Computed values

HLiO4S (P2_1/c, no. 14)
functional: HSE06
high-frequency dielectric constant: 2.21
optical index n: 1.49
Δn: 0.048
R (below Eg): 0.038
clamped-ion polarisability: 5.21 Å³ per formula unit

Ag2InAlSe4 (I-4)
functional: r2SCAN+rVV10 and r2SCAN
remark: signs depend on the cell's orientation
piezoelectric strain coefficient d14: 20.4 pC/N
piezoelectric strain coefficient d15: -0.5 pC/N
piezoelectric strain coefficient d31: -1.6 pC/N
piezoelectric strain coefficient d36: 7.0 pC/N

IrSb2 (P2_1/c, no. 14)
functional: r2SCAN + SOC
remark: The undoped crystal's own electrons and holes change the coefficient by 10 μV/K or more up to 10¹⁸ per cm³ at 600 K and up to 10¹⁹ at 900 K, and the second set's often at heavier doping and lower temperature too. Those values hang on the gap, and on giving electrons and holes the same relaxation time. HSE06 gives these bands a gap of 0.81 eV
undoped Seebeck coefficient α at 300 K (scattering rate ∝ DOS): 690 μV/K
undoped Seebeck coefficient α at 600 K (scattering rate ∝ DOS): 394 μV/K
undoped Seebeck coefficient α at 900 K (scattering rate ∝ DOS): 251 μV/K

AgGaS3Zn (Cm, no. 8), at 300 K
functional: r2SCAN
50% quantile of the κL-weighted phonon frequency distribution for a 100 nm grain size: 54 cm⁻¹
90% quantile of the κL-weighted phonon frequency distribution for a 100 nm grain size: 135 cm⁻¹

Cr5Ge3 (I4/mcm)
functional: r2SCAN
average Cr vibrational frequency ωav: 167 cm⁻¹
average Ge vibrational frequency ωav: 164 cm⁻¹

Ruddlesden-Popper F7K3Ni2
functional: r2SCAN+U
E_f: -2.73 eV atom⁻¹

orthorhombic inverse perovskite OSiSr3
functional: HSE06 + SOC
undoped Seebeck coefficient α at 600 K (scattering rate ∝ DOS): -282 μV/K
undoped Seebeck coefficient α at 900 K (scattering rate ∝ DOS): -186 μV/K

TlZnPO4 (P21)
functional: r2SCAN
εs: 12.6

Ge2InSm2 (P4/mbm, no. 127)
functional: r2SCAN
unscreened plasma energy ħω_pl: 3.5 eV
square root of the mean-square Fermi velocity: 0.52 ×10⁶ m/s
total DOS at the Fermi level (both spins): 0.41 per eV per atom
EPC constant λ: 0.54
transport EPC parameter: 0.55
median phonon energy weighted by α_tr²F(ω)/ω: 11 meV

Pd3Te2 (R32)
functional: PBEsol + SOC
superconducting critical temperature Tc at μ* = 0.10: 0.00 K
superconducting critical temperature Tc at μ* = 0.16: 0.00 K

elpasolite F6FeK2Na
functional: r2SCAN+U
net magnetization: 0.00 μB/atom

BaCoO6Ru (P312, no. 149)
functional: r2SCAN+U and HSE06
wavenumber ν̃ of the most intense IR line: 637 cm⁻¹
absolute infrared intensity of the most intense band: 3305 km/mol
total infrared intensity: 6536 km/mol
highest polar LO phonon frequency: 706 cm⁻¹

BaO9Si3Sr2 (P-1, no. 2), conduction-band electrons
functional: HSE06 + SOC
peak relaxation-time-normalized power factor at 300 K: 2.8 ×10¹⁰ W/(m K² s)
peak relaxation-time-normalized power factor at 600 K: 7.6 ×10¹⁰ W/(m K² s)
peak relaxation-time-normalized power factor at 900 K: 13 ×10¹⁰ W/(m K² s)

AgGeS7Y3 (P6_3, no. 173), at 300 K
functional: r2SCAN
lattice thermal conductivity κL of an individual 100 nm crystallite along the a axis: 0.92 W/(m·K)
b-axis κph within one 100 nm crystallite: 0.92 W/(m·K)
lattice thermal conductivity κL of an individual 100 nm crystallite along the c axis: 1.7 W/(m·K)

orthorhombic BaF2
functional: r2SCAN
high-frequency dielectric constant: 2.46
ε_ion: 8.19
optical index n: 1.57
Δn: 0.004
R (below Eg): 0.049
clamped-ion polarisability: 4.18 Å³ per formula unit
experiment: refractive index = 1.518 (at 589 nm, 9-coordinate polymorph); BaF2 (Fm-3m): electronic permittivity = 2.18

B2BiCaGaO7 (Cmm2, no. 35)
functional: r2SCAN
remark: signs depend on the cell's orientation
SHG coefficient d31: 1.90 pm/V
SHG coefficient d33: -0.50 pm/V
SHG coefficient d32: -0.36 pm/V

Sr2FeAsO6 (Fm-3m)
functional: r2SCAN+U
Sr root mean square displacement (1D RMSD) at 0 K: 0.038 angstrom
Fe root mean square displacement (1D RMSD) at 0 K: 0.038 angstrom
As root mean square displacement (1D RMSD) at 0 K: 0.030 angstrom
O root mean square displacement (1D RMSD) at 0 K: 0.058 angstrom

Bi2OSr4 (P2_1/m, no. 11)
functional: r2SCAN+rVV10 and r2SCAN
electron–LO-phonon coupling constant αe: 0.573
electron polaron binding energy: 9.3 meV
electron polaron effective mass: 0.12 mₑ
Fröhlich electron-phonon coupling parameter for holes: 1.18
Eb (hole polaron): 19 meV
average energy of the polar longitudinal-optic modes: 16 meV

GaInN2 (I-42d, no. 122), at 300 K
functional: r2SCAN
lattice thermal conductivity (κl) along [100]: 64 W/(m·K)
κL,b: 64 W/(m·K)
κL,c: 61 W/(m·K)

LaMo2O8Y (I-4, no. 82)
functional: r2SCAN+U
remark: has imaginary modes
largest imaginary phonon frequency: -50 cm⁻¹
phonon cutoff frequency: 838 cm⁻¹
highest LO phonon frequency at Γ: 838 cm⁻¹

Ca2TaWO6 (P21/c), at 300 K
functional: r2SCAN+U
lattice thermal conductivity κL of an individual 100 nm crystallite along the a axis: 4.4 W/(m·K)
b-axis κph within one 100 nm crystallite: 4.3 W/(m·K)
lattice thermal conductivity κL of an individual 100 nm crystallite along the c axis: 4.1 W/(m·K)

BaCuLaO3 (Cmcm, no. 63)
functional: r2SCAN
remark: has imaginary modes
high-frequency dielectric constant: 4.26
optical index n: 2.06
Δn: 0.131
R (below Eg): 0.121
clamped-ion polarisability: 14.2 Å³ per formula unit
highest polar LO phonon frequency: 710 cm⁻¹

BLaO5Si (P3_1, no. 144), conduction-band electrons
functional: r2SCAN + SOC
remark: The electrons are so heavy that they may hop rather than move in bands, which the calculation assumes
Seebeck coefficient S at T = 900 K and doping concentration 1e+18 cm⁻³: -942 μV/K
Seebeck coefficient S at T = 900 K and doping concentration 1e+19 cm⁻³: -743 μV/K
Seebeck coefficient S at T = 900 K and doping concentration 1e+20 cm⁻³: -545 μV/K
Seebeck coefficient S at T = 900 K and doping concentration 1e+21 cm⁻³: -346 μV/K

Li3PrSb2 (P-3m1)
functional: r2SCAN + SOC
remark: The undoped crystal's own electrons and holes change the coefficient by 10 μV/K or more up to 10¹⁹ per cm³ at 300 K, up to 10²⁰ at 600 K and up to 10²⁰ at 900 K, and the second set's often at heavier doping and lower temperature too. Those values, of which some even have their sign reversed, hang on the overlap, and on giving electrons and holes the same relaxation time. r2SCAN can close a real gap. In the DFT code and without spin-orbit coupling, HSE06 gives these bands a gap of 0.07 eV
undoped Seebeck coefficient α at 300 K (scattering rate ∝ DOS): 32 μV/K
undoped Seebeck coefficient α at 600 K (scattering rate ∝ DOS): 33 μV/K
undoped Seebeck coefficient α at 900 K (scattering rate ∝ DOS): 34 μV/K